At the r2SCAN + spin-orbit coupling level, CrPd6Bi in P4/mmm shows an orbital moments (spins along c, Cr) of 0.038 μB, an orbital moments (spins along c, Bi) of 0.004 μB, an orbital moments (spins along [110], Cr) of 0.033 μB and an orbital moments (spins along [110], Bi) of 0.004 μB. At the r2SCAN + spin-orbit coupling level, VFe2Pt8 in C2/m shows an orbital moments (spins along [0.49 0 1], Fe) of 0.081 μB, an orbital moments (spins along b, V) of 0.026 μB and an orbital moments (spins along b, Fe) of 0.071 μB. According to r2SCAN + spin-orbit coupling, HfMnRh6 in P4/mmm has an orbital moments (spins along c, Mn) of 0.024 μB and an orbital moments (spins along a, Mn) of 0.023 μB. According to r2SCAN + spin-orbit coupling, NaFe(SeO4)2 in C2/m has an orbital moments (spins along [0.79 −0.20 1], Fe) of 0.015 μB and an orbital moments (spins along [−0.87 0.79 1], Fe) of 0.015 μB.